DFT results

compound; space group; case; method; result
SiGa; I4̄m2; -; r²SCAN; "lattice parameter a 4.975 Å; c lattice constant 2.717 Å; D_calc 4.829 g/cm³; mean distance to the closest neighbouring atom 2.579 Å; minimum pair distance r_min around Ga sites 2.579 Å"
HfNb2TiC4; C2/m; -1% biaxial strain in the (100) plane; r²SCAN; "lattice parameter a 10.59 Å; unit-cell edge length b 3.139 Å; c lattice constant 5.435 Å; D_calc 8.588 g/cm³; mean distance to the closest neighbouring atom 2.208 Å; shortest bond length from Ti to its first coordination sphere 2.213 Å"